Calculated properties

When the etch reaction SnF4(s) + 4 HNMe2(g) → Sn(NMe2)4(g) + 4 HF(g) of solid SnF₄ (I4/mmm) is calculated with RPBE//r2SCAN+rVV10 (remark: only r2SCAN+rVV10 has a lab check's verdict), the net reaction energy per atom removed is 3.24 eV.

We ran HSE06 on r2SCAN+rVV10 geometries on a single layer of SnS-type SnSiSSe with Si and Se in the upper sublayer and Sn and S in the lower sublayer (uniform polarization reversal at fixed lattice) (remark: not checked against measurements; not at this method's own saddle) and found that its switching barrier Eb is 545.77 meV per 4-atom cell.

We ran PBEsol on r2SCAN geometries on solute Na atoms in Ni₂Al₃ (P3̄m1) (chemical potentials bounded by the elemental phases or spontaneous vacancy formation, competing compounds not considered) (remark: the same calculation in r2SCAN missed its lab check; this route is in doubt) and found that its equilibrium activation energy for diffusion by the Ni vacancy mechanism, relative to its most stable site (Ni-rich limit) is 5.50 eV, its equilibrium Ea for Al-vacancy-assisted diffusion from the ground-state site, Ni-rich is 2.69 eV, its equilibrium Ea for Ni-vacancy-assisted diffusion from the ground-state site, Al-rich is 1.86 eV and its equilibrium activation energy for diffusion by the Al vacancy mechanism, relative to its most stable site (Al-rich limit) is 4.23 eV.

We ran HISS on an O vacancy with added F near the interface of amorphous La2O3 on amorphous HfO2 (0.5 Å into the amorphous HfO2 from interface 1) (remark: one site in one model; not checked against measurements) and found that its E_bind of F (isolated-atom reference, positive = stable against loss of the atom), same charge +1 with and without the atom is 7.00 eV and its binding energy of F relative to a free F atom (positive if bound), Fermi level at the CBM of amorphous La₂O₃ is 5.00 eV.

We ran ωB97M-V/SMD//B3LYP-D4 on the first transition state in the aqueous cleavage of the In-N bond of In(OH)2(H2O)-NHIn(OH)2(H2O) (a cluster model of InN) by H2O2 (keeping its O-O bond) (3 further explicit waters, etchant at 1 mol/L, a path on which the metal first binds the new group; at this point: In-O forms and H transfer) and found that its Wiberg index of the scissile In–N bond to the leaving group is 0.45 and its WBI of the forming In–O bond is 0.24.

We ran r2SCAN+rVV10 on tetragonal (P42/nmc) ZrO2 with Sn on 6.25% of the cation sites (clamped to the polar phase's (111) plane at -2% biaxial strain, in its own lowest orientation, one quasi-random Zr30Sn2O64 cell) and found that its volume/cation is 33.60 Å^3 and its average biaxial film stress σf (compressive negative) is -2.6 GPa.

When COOH(a) → COH(a) + O(a) on the Rh(100) facet is calculated with RPBE//rev-vdW-DF2 (remark: not checked against measurements), the reaction energy at infinite separation of the adsorbed species is 0.16 eV.

We ran transition-state theory with Eckart tunneling on PW6B95-D3(BJ)//ωB97X-D3(BJ) on the vapor-phase conversion of Rh(CH₂CHCH₂)(CO)₂ and GeH₄ into RhH(CO)₂ and GeH₃CH₂CHCH₂ by exchange of ligands (remark: not checked against measurements) and found that its common logarithm of the high-pressure limiting rate coefficient in cm³ molecule⁻¹ s⁻¹ at 100 °C is -24.3, its common logarithm of the high-pressure limiting rate coefficient in cm³ molecule⁻¹ s⁻¹ at 200 °C is -21.9, its common logarithm of the high-pressure limiting rate coefficient in cm³ molecule⁻¹ s⁻¹ at 300 °C is -20.4 and its common logarithm of the high-pressure limiting rate coefficient in cm³ molecule⁻¹ s⁻¹ at 400 °C is -19.4.

We ran rev-vdW-DF2//r2SCAN+rVV10 on the reaction Cr* + 3 F* + Sn(acac)2(g) → Cr vacancy + CrF2(acac)(g) + SnF(acac)(g) at a top Cr atom (originally bonded to 5 F) on CrF₃(011̄2) at its fivefold site (1.27 nm² surface cell) (remark: r2SCAN+rVV10 missed its lab check on which materials etch; includes a rearrangement of the surface; its electronic state is in doubt) and found that its net reaction energy per atom removed is 4.08 eV.

We ran LAK on r2SCAN geometries on an In atom (bonded to 6 O; 3.06 Å from the defect) at interstitial H (charge +1; as a hydroxyl; nearest metals Zn at 2.5 Å, Zn at 2.5 Å, Zn at 2.5 Å, Zn at 2.6 Å and Zn at 2.8 Å) in amorphous In-Ga-Zn oxide (In:Ga:Zn = 5:1:6) (remark: such values missed their lab check, which had only other elements; a learned potential made the glass; includes a lasting rearrangement of the glass; the sign means little, as η is near 1) and found that its C_Q(¹¹⁵In) is 217 MHz.

When La on Sr's site next to a vacancy of Ti in tetragonal SrTiO3 (I4/mcm) (charge -3) is calculated with DFT-r2SCAN, the Q_O (Bader, single atom at r = 3.5 Å from the defect centre) is -1.31 e, the Q_O (Bader, single atom at r = 3.6 Å from the defect centre) is -1.32 e, the Q_Sr (Bader, single atom at r = 4.0 Å from the defect centre) is 1.62 e, the mean Bader charge on 2 O atoms at 4.4 Å from the defect centre is -1.31 e, the Q_O (Bader, single atom at r = 4.5 Å from the defect centre) is -1.31 e and the mean Bader charge on 3 Ti atoms at 4.9 Å from the defect centre is 2.24 e.

We ran CCSD(T) with measured sublimation enthalpies and rev-vdW-DF2's formation energy of the solid on the reaction W(CO)₆(g) + 2/3 Si₃H₈(g) → WSi₂(s) + 6 CO(g) + 8/3 H₂(g) and found that its heat of reaction at 298 K (ΔH) is 1.03 eV.